DFT results

DFT-PBEsol predicts that Ga<sub>4</sub>NPAs<sub>2</sub> in I-42m, No. 121 has an E<sub>form</sub> of -0.28 eV per atom.
DFT-r2SCAN predicts that Ag<sub>2</sub>TaPO<sub>6</sub> in C2/m, No. 12 (remark: doubtful: it includes the strain energy of another functional's geometry) has an E<sub>form</sub> of -2.02 eV per atom.
DFT-r2SCAN predicts that Sc4NiCu2Ga in R-3m has an E<sub>form</sub> of -0.45 eV per atom.
DFT (LDA) predicts that SrRuAgP in P4/nmm, No. 129 (remark: doubtful: it includes the strain energy of another functional's geometry) has an E<sub>form</sub> of -0.63 eV per atom.
DFT-r2SCAN predicts that Hf<sub>3</sub>Pd<sub>4</sub>Si<sub>4</sub> in Immm, No. 71 has an E<sub>form</sub> of -0.86 eV per atom.
SCAN+rVV10 gives MnFe<sub>4</sub>PdNi<sub>4</sub> in P4mm, No. 99 (remark: doubtful: it includes the strain energy of another functional's geometry) an E<sub>form</sub> of -0.14 eV per atom.
DFT-r2SCAN predicts that Zr<sub>2</sub>PdPt<sub>3</sub>Si<sub>4</sub> in C222, No. 21 has an E<sub>form</sub> of -0.87 eV per atom.
DFT-PBEsol gives ordered Cd<sub>0.8</sub>Hg<sub>0.2</sub>S<sub>0.8</sub>Se<sub>0.2</sub> in Imm2, No. 44 an E<sub>form</sub> of -0.54 eV per atom.
DFT-r2SCAN gives LaZn<sub>2</sub>In in Pmma, No. 51 an E<sub>form</sub> of -0.45 eV per atom.
DFT-HSE06 gives VGeO<sub>4</sub> in I4<sub>1</sub>md, No. 109 an E<sub>form</sub> of -2.19 eV per atom.
DFT (LDA) predicts that Ag<sub>8</sub>In<sub>3</sub> in C2/m, No. 12 (remark: doubtful: it includes the strain energy of another functional's geometry) has an E<sub>form</sub> of -0.05 eV per atom.
r2SCAN+SOC gives WReS<sub>2</sub>Te<sub>2</sub> in Cm, No. 8 (remark: doubtful: it includes the strain energy of another functional's geometry) an E<sub>form</sub> of -0.32 eV per atom.
r2SCAN+SOC gives Hf<sub>6</sub>GaP<sub>2</sub> in P-62m, No. 189 (remark: doubtful: it includes the strain energy of another functional's geometry) an E<sub>form</sub> of -0.84 eV per atom.
DFT-PBEsol gives Ca<sub>2</sub>Nb<sub>4</sub>IrPt<sub>3</sub> in Amm2, No. 38 an E<sub>form</sub> of -0.35 eV per atom.
DFT-HSE06 gives Y2FeRu3As2P2 in C2 an E<sub>form</sub> of -0.93 eV per atom.
SevenNet-l3i5 (machine-learned potential) gives Hf<sub>3</sub>CoPt<sub>2</sub>Ge<sub>3</sub> in Amm2, No. 38 an E<sub>form</sub> of -0.82 eV per atom.